At the r2SCAN meta-GGA level, Ir3La2Ge in R-3m, #166 shows an Ir quadrupolar coupling constant CQ (absolute value) of 372 MHz, a highest Ir NQR frequency of 201 MHz, a principal component of the electric field gradient at the germanium site of -0.66 ×10²¹ V/m², a Ge quadrupolar coupling constant CQ (absolute value) of 3.13 MHz and a highest Ge NQR frequency of 0.521 MHz.

At the r2SCAN meta-GGA level, Au2NiCa8 in C2/m, #12 shows an Au quadrupolar coupling constant CQ (absolute value) of 161 MHz and a highest Au NQR frequency of 80.7 MHz.

According to r2SCAN meta-GGA, HgCu2GeTeS3 in Cm, #8 has a Hg quadrupolar coupling constant CQ (absolute value) of 106 MHz, a highest Hg NQR frequency of 57.4 MHz and a η of the EFG at Ge of 0.18.

At the r2SCAN+rVV10 level, Rb6HgO2 in P-31m shows a Hg quadrupolar coupling constant CQ (absolute value) of 84.7 MHz and a highest Hg NQR frequency of 42.4 MHz.

According to r2SCAN meta-GGA, ZnIrRu in I4mm, #107 has an Ir quadrupolar coupling constant CQ (absolute value) of 16.5 MHz and a highest Ir NQR frequency of 8.25 MHz.

According to r2SCAN meta-GGA, HgRb2F5 in C2/c, #15 has a Hg quadrupolar coupling constant CQ (absolute value) of 120 MHz and a highest Hg NQR frequency of 63.3 MHz.

At the r2SCAN meta-GGA level, Au2Gd in I4/mmm, #139 shows an Au quadrupolar coupling constant CQ (absolute value) of 125 MHz and a highest Au NQR frequency of 62.6 MHz.

At the r2SCAN meta-GGA level, BaAuScS3 in P21/m shows an Au quadrupolar coupling constant CQ (absolute value) of 279 MHz and a highest Au NQR frequency of 140 MHz.

According to r2SCAN meta-GGA, Ca3CuIrO6 in C2/c has an Ir quadrupolar coupling constant CQ (absolute value) of 535 MHz and a highest Ir NQR frequency of 278 MHz.

According to r2SCAN meta-GGA, BaIrO3 in P63mc has an Ir quadrupolar coupling constant CQ (absolute value) of 517 MHz and a highest Ir NQR frequency of 258 MHz.

At the r2SCAN meta-GGA level, Al4IrGd2Ge2 in I4/mmm, #139 shows an Ir quadrupolar coupling constant CQ (absolute value) of 230 MHz and a highest Ir NQR frequency of 115 MHz.

At the r2SCAN meta-GGA level, CrMnFeGe in I-4m2 shows a Ge quadrupolar coupling constant CQ (absolute value) of 20.9 MHz and a highest Ge NQR frequency of 3.49 MHz.

According to r2SCAN meta-GGA, AuIr3LaB in P6/mmm, #191 has an Au quadrupolar coupling constant CQ (absolute value) of 332 MHz, a highest Au NQR frequency of 166 MHz, a principal component of the electric field gradient at the boron site of -0.31 ×10²¹ V/m², a B quadrupolar coupling constant CQ (absolute value) of 0.305 MHz and a highest B NQR frequency of 0.153 MHz.

According to r2SCAN meta-GGA, AuPdSb in I4mm, #107 has an Au quadrupolar coupling constant CQ (absolute value) of 173 MHz and a highest Au NQR frequency of 86.4 MHz.

At the r2SCAN meta-GGA level, Sr2Ag3AuGa4 in P-4m2 shows an Au quadrupolar coupling constant CQ (absolute value) of 78.3 MHz and a highest Au NQR frequency of 39.2 MHz.

According to r2SCAN meta-GGA, IrRuY4 in C2/c, #15 has an Ir quadrupolar coupling constant CQ (absolute value) of 327 MHz and a highest Ir NQR frequency of 175 MHz.